crystal & symmetry & system & method & remark & result \\
\hline
Y3In3ZrSe8 & R-3m & electrons & r²SCAN + spin-orbit coupling & The undoped crystal's own electrons and holes change the coefficient by 10 μV/K or more up to 10¹⁸ per cm³ at 300 K, up to 10¹⁹ at 600 K and up to 10²⁰ at 900 K, and the second set's often at heavier doping and lower temperature too. Those values, of which some even have their sign reversed, hang on the gap, and on giving electrons and holes the same relaxation time. r2SCAN usually makes a gap too narrow. HSE06 gives these bands a gap of 0.48 eV & highest power factor over relaxation time (with a coefficient of at least 100 microvolt per K, 600 K) 13 ×10¹⁰ W/(m K² s) \\
potassium tetraperoxoniobate & I-42m & electrons & HSE06 + spin-orbit coupling & - & highest power factor over relaxation time (300 K) 5.5 ×10¹⁰ W/(m K² s); highest power factor over relaxation time (600 K) 8.5 ×10¹⁰ W/(m K² s); highest power factor over relaxation time (900 K) 8.0 ×10¹⁰ W/(m K² s) \\
NaTmS2 & R-3m & electrons & hybrid DFT (HSE06) & - & highest power factor over relaxation time (300 K) 13 ×10¹⁰ W/(m K² s); highest power factor over relaxation time (600 K) 34 ×10¹⁰ W/(m K² s); highest power factor over relaxation time (900 K) 62 ×10¹⁰ W/(m K² s) \\
AgCuAl2Te4 & I-4 & holes & r²SCAN + spin-orbit coupling & - & highest power factor over relaxation time (300 K) 6.3 ×10¹⁰ W/(m K² s); highest power factor over relaxation time (600 K) 20 ×10¹⁰ W/(m K² s); highest power factor over relaxation time (900 K) 36 ×10¹⁰ W/(m K² s) \\
cubic RbCdF3 & Pm-3m & electrons & HSE06 + spin-orbit coupling & - & highest power factor over relaxation time (300 K) 2.8 ×10¹⁰ W/(m K² s); highest power factor over relaxation time (600 K) 7.8 ×10¹⁰ W/(m K² s); highest power factor over relaxation time (900 K) 14 ×10¹⁰ W/(m K² s) \\
LaO(NO3) & Pcca & electrons & r²SCAN + spin-orbit coupling & The electrons are so heavy that they may hop rather than move in bands, which the calculation assumes & highest power factor over relaxation time (300 K) 8.0 ×10¹⁰ W/(m K² s); highest power factor over relaxation time (600 K) 10 ×10¹⁰ W/(m K² s); highest power factor over relaxation time (900 K) 10 ×10¹⁰ W/(m K² s) \\
chalcopyrite copper aluminum diselenide & - & holes & r²SCAN + spin-orbit coupling & - & highest power factor over relaxation time (300 K) 14 ×10¹⁰ W/(m K² s); highest power factor over relaxation time (600 K) 39 ×10¹⁰ W/(m K² s); highest power factor over relaxation time (900 K) 55 ×10¹⁰ W/(m K² s) \\
barium trisulfide & P-42_1m & electrons & HSE06 + spin-orbit coupling & - & highest power factor over relaxation time (300 K) 6.0 ×10¹⁰ W/(m K² s); highest power factor over relaxation time (600 K) 22 ×10¹⁰ W/(m K² s); highest power factor over relaxation time (900 K) 40 ×10¹⁰ W/(m K² s) \\
YAl3O6 & C2/c & electrons & r²SCAN + spin-orbit coupling & - & highest power factor over relaxation time (300 K) 2.9 ×10¹⁰ W/(m K² s); highest power factor over relaxation time (600 K) 7.6 ×10¹⁰ W/(m K² s); highest power factor over relaxation time (900 K) 13 ×10¹⁰ W/(m K² s) \\
Ba2Ca2As2O & I4/mmm & holes & HSE06 + spin-orbit coupling & - & highest power factor over relaxation time (with a coefficient of at least 100 microvolt per K, 900 K) 20 ×10¹⁰ W/(m K² s) \\
spinel zinc gallate & Fd-3m & holes & HSE06 + spin-orbit coupling & - & highest power factor over relaxation time (300 K) 55 ×10¹⁰ W/(m K² s); highest power factor over relaxation time (600 K) 70 ×10¹⁰ W/(m K² s); highest power factor over relaxation time (900 K) 79 ×10¹⁰ W/(m K² s) \\
zircon terbium vanadate & - & holes & hybrid DFT (HSE06) & - & highest power factor over relaxation time (300 K) 17 ×10¹⁰ W/(m K² s); highest power factor over relaxation time (600 K) 44 ×10¹⁰ W/(m K² s); highest power factor over relaxation time (900 K) 60 ×10¹⁰ W/(m K² s) \\